| crystal | case | functional | remark | result |
|---|---|---|---|---|
| a free-standing (110) film of 6 cation layers cut from tetragonal (P42/nmc) Hf0.5Zr0.5O2 | indexed on a 3.6 × 3.6 × 5.2 Å cell, Hf and Zr in alternate planes, with 1 × (O replaced by NH) on each face per 26 Å² cell | r2SCAN+rVV10 | not checked against measurements; it may have no barrier to the lower form; only metastable | effective co-ordination number of cation layer 1, counting inwards from each face and averaging the two 5.0; effective co-ordination number of cation layer 2, counting inwards from each face and averaging the two 6.5; effective co-ordination number of cation layer 3, counting inwards from each face and averaging the two 6.4 |
| a free-standing (110) film of 8 cation layers cut from monoclinic (P21/c) ZrO2 | with 1 H2O taken up on each face per 39 Å² cell | r2SCAN+rVV10 | not checked against measurements | effective co-ordination number of cation layer 1, counting inwards from each face and averaging the two 5.9; effective co-ordination number of cation layer 2, counting inwards from each face and averaging the two 6.7; effective co-ordination number of cation layer 3, counting inwards from each face and averaging the two 6.7; effective co-ordination number of cation layer 4, counting inwards from each face and averaging the two 6.7 |
| polar o-phase (Pca21) HfO2 (001) film with 6 layers of metal ions and vacuum on both sides | polar axis c, 1×2 cell, with 1 × (OH⁻ added on the positive face and H⁺ added on the negative face) per 52 Å² cell | r2SCAN+rVV10 | not checked against measurements | effective coordination number in cation layer 1, counted from the positively polarized surface 5.2; effective coordination number in cation layer 2, counted from the positively polarized surface 6.7; effective coordination number in cation layer 3, counted from the positively polarized surface 6.4; effective coordination number in cation layer 4, counted from the positively polarized surface 6.5; effective coordination number in cation layer 5, counted from the positively polarized surface 6.5; effective coordination number in cation layer 6, counted from the positively polarized surface 5.3 |
| a free-standing (100) film of 6 cation layers cut from brookite (Pbca) TiO2 | indexed on a 9.2 × 5.4 × 5.1 Å cell, bare | r2SCAN+rVV10 | not checked against measurements | effective co-ordination number of cation layer 1, counting inwards from each face and averaging the two 4.3; effective co-ordination number of cation layer 2, counting inwards from each face and averaging the two 5.9; effective co-ordination number of cation layer 3, counting inwards from each face and averaging the two 5.8 |